Simulation summary

formula  system  functional  remark  mean electrostatic potential at layer 5's atoms minus layer 4's (from the bottom) [mV]  electron transfer upward from layer 4 to layer 5 [×10¹² cm⁻²]
5-layer stack of GaS in AbbA BccB CaaC AbbA BccB stacking  stacking order: bottom → top, anions: uppercase  r2SCAN+rVV10  not checked against measurements  -16.6  0.53
5-layer stack of WS2 in AbA CaC AbA BcB CbC stacking  stacking order: bottom → top, anions: uppercase  r2SCAN+rVV10  not checked against measurements  -7.5  0.05
5-layer stack of WSe2 in AbA BcB CaC BcB CbC stacking  stacking order: bottom → top, anions: uppercase  r2SCAN+rVV10  not checked against measurements  -6.8  0.11
a 5-layer stack of BN in Ab Ca Ab Bc Ca stacking  sites lettered from the bottom, anions in capitals  r2SCAN+rVV10  not checked against measurements  94.0  -2.94
a 5-layer stack of MoS2 in AbA CaC AcA CaC AbA stacking  sites lettered from the bottom, anions in capitals  r2SCAN+rVV10  not checked against measurements  -62.0  1.79